According to DFT-r2SCAN, an O atom (bonded to 1 In and 3 Zn at 1.94 to 2.23 Å) in non-crystalline In-Zn oxide of metal composition In:Zn = 1:1 (no defects, quench #4) (remark: such values missed their lab check; a learned potential made the glass; the sign means little, as η is near 1) has a ¹⁷O quadrupole coupling C_Q (eQV_zz/h) of 1.99 MHz and an electric field gradient asymmetry parameter of 0.95.

According to r2SCAN with semicore states, an O atom (bonded to 1 In, 1 Ga and 1 Zn at 1.82 to 2.09 Å) (the lower in coupling of 2 such) in a-InGaZnO4 at a low density of 5.24 g/cm³ (no defects, quench #5) (remark: such values missed their lab check; a learned potential made the glass) has a ¹⁷O quadrupole coupling C_Q (eQV_zz/h) of 4.47 MHz.

At the DFT-r2SCAN level, an O atom (bonded to 1 In and 2 Zn; 2.67 Å from the defect) at an O vacancy (charge +2; the missing O was bonded to 1 In, 2 Ga and 1 Zn; nearest metals Zn at 2.3 Å, In at 2.6 Å, Ga at 2.8 Å, Ga at 2.9 Å and Ga at 3.1 Å) in amorphous mixed oxide of indium, gallium and zinc in the atomic proportions 1:3:6 (remark: such values missed their lab check; a learned potential made the glass) shows a ¹⁷O quadrupole coupling C_Q (eQV_zz/h) of 5.99 MHz and an electric field gradient asymmetry parameter of 0.42.

According to r2SCAN with semicore states, an O atom (bonded to 2 In and 2 Ga at 1.95 to 2.65 Å) in non-crystalline In-Ga oxide of metal composition In:Ga = 1:1 (no defects, quench #1) (remark: such values missed their lab check; a learned potential made the glass) has a ¹⁷O quadrupole coupling C_Q (eQV_zz/h) of 3.36 MHz.

According to HSE06 on r2SCAN geometries, an O atom (bonded to 3 Ga; 3.14 Å from the defect) at an O vacancy (charge +2; the missing O was bonded to 3 Ga; nearest metals Ga at 1.9 Å, Ga at 2.1 Å, Ga at 2.3 Å, Ga at 3.0 Å and Ga at 3.1 Å) in Ga2O3 in the amorphous state (remark: such values missed their lab check; a learned potential made the glass; includes a lasting rearrangement of the glass) has a ¹⁷O quadrupole coupling C_Q (eQV_zz/h) of 6.63 MHz.

At the DFT-r2SCAN level, an O atom (bonded to 1 In, 2 Ga and 1 Zn at 1.90 to 2.27 Å) in amorphous mixed oxide of indium, gallium and zinc in the atomic proportions 5:1:3 (no defects, quench #2) (remark: such values missed their lab check; a learned potential made the glass) shows a ¹⁷O quadrupole coupling C_Q (eQV_zz/h) of 3.06 MHz and an electric field gradient asymmetry parameter of 0.70.

According to LAK on r2SCAN geometries, an O atom (bonded to 2 In and 2 Zn; 3.27 Å from the defect) at interstitial H (charge +1; as a hydroxyl; nearest metals Ga at 2.4 Å, Zn at 2.7 Å, Zn at 2.8 Å, Zn at 2.9 Å and Ga at 3.0 Å) in amorphous mixed oxide of indium, gallium and zinc in the atomic proportions 3:1:1 (remark: such values missed their lab check; a learned potential made the glass) has a ¹⁷O quadrupole coupling C_Q (eQV_zz/h) of -2.09 MHz.

According to LAK on r2SCAN geometries, an O atom (bonded to 2 In and 1 Zn; 3.41 Å from the defect) at an O vacancy holding one H (charge +1; as H on metal; the missing O was bonded to 4 In; nearest metals In at 1.9 Å, In at 2.2 Å, In at 2.5 Å, Zn at 2.9 Å and In at 2.9 Å) in non-crystalline In-Zn oxide of metal composition In:Zn = 1:2 (remark: such values missed their lab check; a learned potential made the glass) has a ¹⁷O quadrupole coupling C_Q (eQV_zz/h) of 4.04 MHz.

At the DFT-r2SCAN level, an O atom (bonded to 2 Ga and 1 Zn at 1.80 to 2.10 Å) in amorphous mixed oxide of indium, gallium and zinc in the atomic proportions 1:3:2 (no defects, quench #4) (remark: such values missed their lab check; a learned potential made the glass) shows a ¹⁷O quadrupole coupling C_Q (eQV_zz/h) of 5.57 MHz and an electric field gradient asymmetry parameter of 0.80.

At the DFT-r2SCAN level, an O atom (bonded to 1 In and 2 Ga; to 1 In and 3 Ga without the defect; 2.78 Å from the defect) at an O vacancy (charge 0; the missing O was bonded to 2 In and 2 Ga; nearest metals In at 2.0 Å, In at 2.0 Å, Ga at 2.1 Å, Ga at 2.5 Å and Ga at 3.1 Å) in non-crystalline In-Ga oxide of metal composition In:Ga = 1:5 (remark: such values missed their lab check; a learned potential made the glass) shows a ¹⁷O quadrupole coupling C_Q (eQV_zz/h) of 4.02 MHz and an electric field gradient asymmetry parameter of 0.82.

According to DFT-r2SCAN, an O atom (bonded to 2 In and 1 Zn at 1.93 to 2.13 Å) in amorphous mixed oxide of indium, gallium and zinc in the atomic proportions 5:1:6 (no defects, quench #4) (remark: such values missed their lab check; a learned potential made the glass) has a ¹⁷O quadrupole coupling C_Q (eQV_zz/h) of 4.37 MHz and an electric field gradient asymmetry parameter of 0.36.

According to LAK on r2SCAN geometries, an O atom (bonded to 1 In and 2 Ga at 1.92 to 2.14 Å) in amorphous mixed oxide of indium, gallium and zinc in the atomic proportions 2:2:1 (no defects, quench #6) (remark: such values missed their lab check; a learned potential made the glass) has a ¹⁷O quadrupole coupling C_Q (eQV_zz/h) of 5.35 MHz.

At the DFT-r2SCAN level, an O atom (bonded to 2 In and 2 Zn; 3.34 Å from the defect) at interstitial H (charge -1; as a hydroxyl; nearest metals In at 2.5 Å, In at 2.7 Å, Zn at 2.8 Å, Zn at 2.8 Å and In at 2.9 Å) in amorphous mixed oxide of indium, gallium and zinc in the atomic proportions 2:1:1 (remark: such values missed their lab check; a learned potential made the glass; the structure isn't a minimum in HSE06; metals trap two of the electrons, and in HSE06 such forms are almost never as stable as charge +1; includes a lasting rearrangement of the glass) shows a ¹⁷O quadrupole coupling C_Q (eQV_zz/h) of 3.09 MHz and an electric field gradient asymmetry parameter of 0.70.

According to DFT-r2SCAN, an O atom (bonded to 3 In and 1 Zn; 3.03 Å from the defect) at an O vacancy (charge 0; the missing O was bonded to 1 Ga and 2 Zn; nearest metals Ga at 1.5 Å, Zn at 1.6 Å, Zn at 1.7 Å, Zn at 3.2 Å and Ga at 3.3 Å) in amorphous In-Ga-Zn oxide (In:Ga:Zn = 1:1:2) (remark: such values missed their lab check; a learned potential made the glass; the sign means little, as η is near 1) has a ¹⁷O quadrupole coupling C_Q (eQV_zz/h) of -3.22 MHz and an electric field gradient asymmetry parameter of 0.93.

At the DFT-r2SCAN level, an O atom (bonded to 1 In and 3 Zn; 3.00 Å from the defect) at interstitial H (charge -1; as H on metal; nearest metals In at 1.8 Å, Zn at 1.8 Å, Ga at 2.8 Å, In at 2.9 Å and Zn at 3.0 Å) in amorphous mixed oxide of indium, gallium and zinc in the atomic proportions 4:2:3 (remark: such values missed their lab check; a learned potential made the glass; usually not the lowest form at this charge) shows a ¹⁷O quadrupole coupling C_Q (eQV_zz/h) of -2.16 MHz and an electric field gradient asymmetry parameter of 0.82.

At the DFT-r2SCAN level, an O atom (bonded to 2 In and 1 Zn; 3.14 Å from the defect) at an O vacancy (charge +2; the missing O was bonded to 3 In; nearest metals In at 2.1 Å, In at 2.6 Å, In at 3.4 Å, In at 3.5 Å and In at 3.5 Å) in amorphous In-Zn oxide (In:Zn = 2:1) (remark: such values missed their lab check; a learned potential made the glass) shows a ¹⁷O quadrupole coupling C_Q (eQV_zz/h) of 4.44 MHz and an electric field gradient asymmetry parameter of 0.74.

According to HSE06 on r2SCAN geometries, an O atom (bonded to 2 Ga and 2 Zn at 1.92 to 2.04 Å) in amorphous Ga-Zn oxide (Ga:Zn = 1:1) (defect-free, quenched sample 2) (remark: such values missed their lab check; a learned potential made the glass) has a ¹⁷O quadrupole coupling C_Q (eQV_zz/h) of 2.95 MHz.

According to HSE06 on r2SCAN geometries, an O atom (bonded to 3 Zn; 3.05 Å from the defect) at an O vacancy (charge 0; the missing O was bonded to 4 Zn; nearest metals Zn at 1.5 Å, Zn at 1.7 Å, Zn at 2.0 Å, Zn at 2.1 Å and Zn at 2.8 Å) in amorphous Ga-Zn oxide (Ga:Zn = 1:5) (remark: such values missed their lab check; a learned potential made the glass) has a ¹⁷O quadrupole coupling C_Q (eQV_zz/h) of 5.01 MHz.

At the LAK on r2SCAN geometries level, an O atom (bonded to 3 In at 2.05 to 2.15 Å) in In2O3 in the amorphous state (no defects, quench #2) (remark: such values missed their lab check; a learned potential made the glass) shows a ¹⁷O quadrupole coupling C_Q (eQV_zz/h) of -3.51 MHz.

According to HSE06 on r2SCAN geometries, an O atom (bonded to 2 Ga and 2 Zn; to 1 In, 2 Ga and 1 Zn without the defect; 1.84 Å from the defect) at an O vacancy holding one H (charge -1; as H on metal; the missing O was bonded to 1 In, 2 Ga and 1 Zn; nearest metals Zn at 1.5 Å, Ga at 1.8 Å, Ga at 2.1 Å, Zn at 2.6 Å and In at 3.6 Å) in amorphous mixed oxide of indium, gallium and zinc in the atomic proportions 2:3:1 (remark: such values missed their lab check; a learned potential made the glass; metals trap two of the electrons, and in HSE06 such forms are almost never as stable as charge +1) has a ¹⁷O quadrupole coupling C_Q (eQV_zz/h) of 2.80 MHz.

According to HSE06 on r2SCAN geometries, an O atom (bonded to 2 In, 1 Ga and 1 Zn; 3.50 Å from the defect) at an O vacancy (charge 0; the missing O was bonded to 2 In and 1 Ga; nearest metals In at 1.7 Å, In at 1.9 Å, Ga at 2.3 Å, In at 3.3 Å and In at 3.7 Å) in amorphous In-Ga-Zn oxide (In:Ga:Zn = 3:1:2) (remark: such values missed their lab check; a learned potential made the glass; it may ionize in a larger cell) has a ¹⁷O quadrupole coupling C_Q (eQV_zz/h) of 1.37 MHz.